compound  symmetry  case  functional  remark  result
orthorhombic PbSrHfTiO6  Pmm2  -  PBEsol  doubtful  mean electron mass 0.77 m_e
trigonal copper antimony ditelluride  P3m1  -  LDA  without LO-TO splitting  top optical phonon 211 cm-1
orthorhombic TaTiO4  Pmmm  -  r2SCAN  -  net moment 0.11 μB/atom
rhombohedral CoNiTi2O6  R3  -  LDA  not the ground state  net moment 0.50 μB/atom
hexagonal PtSSe  P-6m2  -  LDA  -  density of states within about 0.2 eV of the Fermi level 0.580 states/eV per atom
monoclinic selenium disulphide  C2  (010)-plane biaxial strain: +2%  PBE0  -  calculated smallest direct gap 2.760 eV
beta-gallium monosulfide  P63/mmc  (0001)-plane biaxial strain: -1.5%  PBE+D3(BJ)  -  energy relative to the unstrained cell 4.581 meV/atom; mean in-plane stress, positive in tension -2.153 GPa
hexagonal tantalum monophosphide  P-62m  -  PET-MAD-S 1.6 (machine-learned potential)  -  volume 18.0 Å³/atom